Computed values

compound & case & theory & remark & Zr(film)–Ti(electrode) contacts per unit interface area [per nm²] & shortest distance from a film zirconium atom to an electrode titanium atom [Å] & mean interfacial bond length between film Zr and electrode Ti [Å] \\
\hline
short-circuited TiN(111)/Hf$_{0.5}$Zr$_{0.5}$O$_{2}$(001)/TiN(111) capacitor with a polar Pca2_1 film and Ti-terminated electrodes & 4 cation planes thick, ordered alloy, rock-salt TiN strained to fit the film, abrupt single-domain model, polarization counted from cubic fluorite, polarity named as it started, at the interface that the polarization points toward & r²SCAN+rVV10 & not checked against measurements; the film didn't stay uniform, so its phase and any polarization are only the starting ones; the film reconstructed here & 12.6 & 2.87 & 3.31 \\